Simulation summary

Formula	Space group	Method	Result
Ag3 Ca4 Cu1	Pmm2	DFT (r2SCAN)	elastic shear modulus 16.3 GPa; Young modulus 42.9 GPa; ν 0.32; calculated density 4.36 g/cm³; bulk modulus 38.3 GPa; universal anisotropic index 0.59
Al2 Cu2 Ni2 Ti1 Zr1	P-4m2	DFT (r2SCAN)	bulk resistivity times mean free path along the axis where the product is largest 17.1 ×10⁻¹⁶ Ω m²
Ir1 Mg1 Sr1	Pnma	DFT (r2SCAN)	small-sphere absorption in water over the 400–700 nm range 18 μm²/μm³; small-sphere absorption in water over the 700–1350 nm range 6.3 μm²/μm³
Sr2Pd6CuGe	C2/m	DFT (r2SCAN)	electronic density of states at the Fermi level N(E_F) 0.34 per eV per atom